Calculated properties

1. Ba3Sc2TeO9 (P6_3mc), CB electrons: HSE06+SOC Seebeck coefficient at 300 K (doping 1e+18 per cm³) -470 μV/K, Seebeck coefficient at 300 K (doping 1e+19 per cm³) -276 μV/K, Seebeck coefficient at 300 K (doping 1e+20 per cm³) -107 μV/K, Seebeck coefficient at 300 K (doping 1e+21 per cm³) -23 μV/K
2. In2Se3 (Cc), holes: HSE06+SOC Seebeck coefficient at 300 K (doping 1e+18 per cm³) 475 μV/K, Seebeck coefficient at 300 K (doping 1e+19 per cm³) 284 μV/K, Seebeck coefficient at 300 K (doping 1e+20 per cm³) 130 μV/K, Seebeck coefficient at 300 K (doping 1e+21 per cm³) 51 μV/K
3. SnGeTe2 (R3m), electrons: HSE06+SOC Seebeck coefficient at 300 K (doping 1e+18 per cm³) -82 μV/K, Seebeck coefficient at 300 K (doping 1e+19 per cm³) -195 μV/K, Seebeck coefficient at 300 K (doping 1e+20 per cm³) -122 μV/K, Seebeck coefficient at 300 K (doping 1e+21 per cm³) -39 μV/K
4. CuAuAl2Te4 (I-4), holes: r2SCAN+SOC Seebeck coefficient at 300 K (doping 1e+18 per cm³) 453 μV/K, Seebeck coefficient at 300 K (doping 1e+19 per cm³) 266 μV/K, Seebeck coefficient at 300 K (doping 1e+20 per cm³) 113 μV/K, Seebeck coefficient at 300 K (doping 1e+21 per cm³) 40 μV/K
5. Ca2RuH6 (Fm-3m), CB electrons: HSE06+SOC Seebeck coefficient at 300 K (doping 1e+18 per cm³) -542 μV/K, Seebeck coefficient at 300 K (doping 1e+19 per cm³) -345 μV/K, Seebeck coefficient at 300 K (doping 1e+20 per cm³) -161 μV/K, Seebeck coefficient at 300 K (doping 1e+21 per cm³) -45 μV/K
6. hexagonal WSi2 (P6222), holes: r2SCAN+SOC (remark: The undoped crystal's own electrons and holes change the coefficient by 10 μV/K or more up to 10¹⁹ per cm³ at 300 K, up to 10²⁰ at 600 K and up to 10²⁰ at 900 K, and the second set's often at heavier doping and lower temperature too. Those values, of which some even have their sign reversed, hang on the gap, and on giving electrons and holes the same relaxation time. HSE06 gives these bands a gap of 0.41 eV) Seebeck coefficient at 300 K (doping 1e+18 per cm³) 31 μV/K, Seebeck coefficient at 300 K (doping 1e+19 per cm³) 229 μV/K, Seebeck coefficient at 300 K (doping 1e+20 per cm³) 125 μV/K, Seebeck coefficient at 300 K (doping 1e+21 per cm³) 45 μV/K
7. Sn3S4 (C2/m), electrons: HSE06+SOC Seebeck coefficient at 300 K (doping 1e+18 per cm³) -346 μV/K, Seebeck coefficient at 300 K (doping 1e+19 per cm³) -157 μV/K, Seebeck coefficient at 300 K (doping 1e+20 per cm³) -45 μV/K, Seebeck coefficient at 300 K (doping 1e+21 per cm³) -51 μV/K
8. γ-Bi2WO6, CB electrons: r2SCAN+SOC Seebeck coefficient at 300 K (doping 1e+18 per cm³) -543 μV/K, Seebeck coefficient at 300 K (doping 1e+19 per cm³) -346 μV/K, Seebeck coefficient at 300 K (doping 1e+20 per cm³) -160 μV/K, Seebeck coefficient at 300 K (doping 1e+21 per cm³) -37 μV/K
9. Ba2MgC6O6N6 (R-3), CB electrons: HSE06+SOC Seebeck coefficient at 300 K (doping 1e+18 per cm³) -647 μV/K, Seebeck coefficient at 300 K (doping 1e+19 per cm³) -449 μV/K, Seebeck coefficient at 300 K (doping 1e+20 per cm³) -255 μV/K, Seebeck coefficient at 300 K (doping 1e+21 per cm³) -92 μV/K
10. Sr3B6O11F2 (P2_1), CB electrons: r2SCAN+SOC Seebeck coefficient at 300 K (doping 1e+18 per cm³) -431 μV/K, Seebeck coefficient at 300 K (doping 1e+19 per cm³) -238 μV/K, Seebeck coefficient at 300 K (doping 1e+20 per cm³) -82 μV/K
11. Zn2Ti3O8 (P4_332), holes: r2SCAN+SOC Seebeck coefficient at 300 K (doping 1e+18 per cm³) 715 μV/K, Seebeck coefficient at 300 K (doping 1e+19 per cm³) 517 μV/K, Seebeck coefficient at 300 K (doping 1e+20 per cm³) 320 μV/K, Seebeck coefficient at 300 K (doping 1e+21 per cm³) 130 μV/K
12. Cu4TiS4 (I-42m), CB electrons: r2SCAN+SOC Seebeck coefficient at 300 K (doping 1e+18 per cm³) -623 μV/K, Seebeck coefficient at 300 K (doping 1e+19 per cm³) -425 μV/K, Seebeck coefficient at 300 K (doping 1e+20 per cm³) -233 μV/K, Seebeck coefficient at 300 K (doping 1e+21 per cm³) -71 μV/K
13. HgGeTe (P3m1), holes: r2SCAN+SOC (remark: The undoped crystal's own electrons and holes change the coefficient by 10 μV/K or more up to 10²¹ per cm³ at 300 K, up to 10²¹ at 600 K and up to 10²¹ at 900 K, and the second set's often at heavier doping and lower temperature too. Those values, of which some even have their sign reversed, hang on the overlap, and on giving electrons and holes the same relaxation time. r2SCAN can close a real gap. HSE06 gives these bands no gap) Seebeck coefficient at 300 K (doping 1e+18 per cm³) -6 μV/K, Seebeck coefficient at 300 K (doping 1e+19 per cm³) -6 μV/K, Seebeck coefficient at 300 K (doping 1e+20 per cm³) -6 μV/K, Seebeck coefficient at 300 K (doping 1e+21 per cm³) -5 μV/K
14. CaY2S4 (Pnma), CB electrons: r2SCAN+SOC Seebeck coefficient at 300 K (doping 1e+18 per cm³) -428 μV/K, Seebeck coefficient at 300 K (doping 1e+19 per cm³) -236 μV/K, Seebeck coefficient at 300 K (doping 1e+20 per cm³) -81 μV/K
15. SrV2O6 (C2/c), CB electrons: r2SCAN+SOC Seebeck coefficient at 300 K (doping 1e+18 per cm³) -713 μV/K, Seebeck coefficient at 300 K (doping 1e+19 per cm³) -515 μV/K, Seebeck coefficient at 300 K (doping 1e+20 per cm³) -320 μV/K, Seebeck coefficient at 300 K (doping 1e+21 per cm³) -147 μV/K
16. NaPF6 (Fm-3m), holes: r2SCAN+SOC (remark: The holes are so heavy that they may hop rather than move in bands, which the calculation assumes) Seebeck coefficient at 300 K (doping 1e+18 per cm³) 860 μV/K, Seebeck coefficient at 300 K (doping 1e+19 per cm³) 662 μV/K, Seebeck coefficient at 300 K (doping 1e+20 per cm³) 463 μV/K, Seebeck coefficient at 300 K (doping 1e+21 per cm³) 264 μV/K
17. La2SiO5 (C2/c), electrons: r2SCAN+SOC Seebeck coefficient at 300 K (doping 1e+18 per cm³) -467 μV/K, Seebeck coefficient at 300 K (doping 1e+19 per cm³) -273 μV/K, Seebeck coefficient at 300 K (doping 1e+20 per cm³) -108 μV/K, Seebeck coefficient at 300 K (doping 1e+21 per cm³) 2 μV/K
18. GaAlTe3 (Cc), holes: r2SCAN+SOC (remark: The undoped crystal's own electrons and holes change the coefficient by 10 μV/K or more up to 10¹⁸ per cm³ at 900 K, and the second set's often at heavier doping and lower temperature too. Those values hang on the gap, and on giving electrons and holes the same relaxation time. r2SCAN usually makes a gap too narrow. HSE06 gives these bands a gap of 1.23 eV) Seebeck coefficient at 300 K (doping 1e+18 per cm³) 426 μV/K, Seebeck coefficient at 300 K (doping 1e+19 per cm³) 238 μV/K, Seebeck coefficient at 300 K (doping 1e+20 per cm³) 101 μV/K, Seebeck coefficient at 300 K (doping 1e+21 per cm³) 42 μV/K
19. ZnSe (R3m), electrons: HSE06+SOC Seebeck coefficient at 300 K (doping 1e+18 per cm³) -242 μV/K, Seebeck coefficient at 300 K (doping 1e+19 per cm³) -86 μV/K, Seebeck coefficient at 300 K (doping 1e+20 per cm³) -23 μV/K
20. ordered ZnSn0.5Si0.5P2 (I-4), CB electrons: HSE06+SOC Seebeck coefficient at 300 K (doping 1e+18 per cm³) -410 μV/K, Seebeck coefficient at 300 K (doping 1e+19 per cm³) -223 μV/K, Seebeck coefficient at 300 K (doping 1e+20 per cm³) -104 μV/K, Seebeck coefficient at 300 K (doping 1e+21 per cm³) -52 μV/K
21. Zr2TiNi3PdAs4 (Pm), holes: HSE06+SOC Seebeck coefficient at 300 K (doping 1e+18 per cm³) 1 μV/K, Seebeck coefficient at 300 K (doping 1e+19 per cm³) 1 μV/K, Seebeck coefficient at 300 K (doping 1e+20 per cm³) 5 μV/K, Seebeck coefficient at 300 K (doping 1e+21 per cm³) 25 μV/K
22. LiOH·H2O (C2/m), holes: HSE06+SOC Seebeck coefficient at 300 K (doping 1e+18 per cm³) 756 μV/K, Seebeck coefficient at 300 K (doping 1e+19 per cm³) 558 μV/K, Seebeck coefficient at 300 K (doping 1e+20 per cm³) 364 μV/K, Seebeck coefficient at 300 K (doping 1e+21 per cm³) 193 μV/K
23. Ga5P3Se3 (Pmm2), CB electrons: HSE06+SOC Seebeck coefficient at 300 K (doping 1e+18 per cm³) -316 μV/K, Seebeck coefficient at 300 K (doping 1e+19 per cm³) -145 μV/K, Seebeck coefficient at 300 K (doping 1e+20 per cm³) -74 μV/K, Seebeck coefficient at 300 K (doping 1e+21 per cm³) -43 μV/K
24. Pb2MgWO6 (Fm-3m), electrons: r2SCAN+SOC Seebeck coefficient at 300 K (doping 1e+18 per cm³) -589 μV/K, Seebeck coefficient at 300 K (doping 1e+19 per cm³) -392 μV/K, Seebeck coefficient at 300 K (doping 1e+20 per cm³) -209 μV/K, Seebeck coefficient at 300 K (doping 1e+21 per cm³) -90 μV/K